Calculated properties

Calculations on the Sb_P defect in ordered InAs₀.₂₅P₀.₇₅ (P4̄3m) (alloy with ordered site occupancies) with DD-RSH-CAM yield a minimum Sb–In interatomic distance in charge state 0 of 2.76 angstrom and a distance of the Sb atom from the lattice site, charge 0 of 0.00 angstrom.